Calculated properties

* Ca3La2Ge5 (space group Cmcm), (511) surface: r2SCAN E_vac − E_F 3.26 eV
* CsKAgNbS4 (010) (space group C2/c, #15), against: InP: band alignment (HSE06, as a correction to r2SCAN+rVV10) HSE06 conduction band offset relative to InP for the most stable surface 2.30 eV, hole barrier height Φ_h from InP (HSE06, most stable facet) -0.58 eV, HSE06 min(CBO, VBO) vs. InP -0.58 eV
* Ti3TaC3N (space group Pm-3m, #221), dilute Cu impurity: r2SCAN solution energy of Cu 2.45 eV, solution energy of Cu referenced to its chemical potential at saturation 2.45 eV, V(cell with one Cu solute) − V(pristine cell) 9.5 Å3, excess of the dissolution enthalpy at saturation over its element-referenced value 0.00 eV
* Cs6TlPb5Br18 (010) (space group P-1, #2): r2SCAN+rVV10 surface energy per unit area 0.29 J m⁻²
* Cs2Cu2ThS4 (space group C2/m, #12): HSE06 calculated E_gap with SO coupling 2.09 eV, energy above the convex hull of competing phases 26 meV/atom
* NH4Cd2F5 (space group Pnma, #62): r2SCAN net spin moment 0.00 μ_B/atom
* In16Mo7SeO48 (space group Cmmm, #65): r2SCANh formation energy from the elements -1.79 eV atom⁻¹
* B2 HfOs: derived from r2SCAN, and from the RPA on the lowest face (on RPBE's orbitals, with r2SCAN's relaxation) shear modulus × atomic spacing / surface energy (RPA) 10.6
* Eu3Pt2 (space group R-3), (10-11) surface: RPBE E_ads(N) from RPBE -0.05 eV
* Ca3Y3Al2 (411) (space group Im-3m, #229): r2SCAN E_vac − E_F 2.98 eV
* MgAl2O4 (space group P21/m): HSE06 calculated band gap 6.08 eV
* Ag2Bi2SeS3 (010) (space group Imm2, #44): HSE06, as a correction to r2SCAN+rVV10 (remark: the crystal distorts in a learned potential) ionisation energy (IE) of the most stable crystal face calculated with HSE06 4.51 eV, electron affinity χ calculated with HSE06 4.04 eV